Simulation summary

Crystal  Space group  Method  Result
Cs2HgBr2F2  I4/mmm  r2SCAN+rVV10  hole mass (in the ab plane) 1.7 m_e
triclinic (C4H10O2N)Cl·H2O  P1  r2SCAN+rVV10  hole mass (at 9° from [11−1]) 7.7 m_e; hole mass (at 21° from [101]) 37 m_e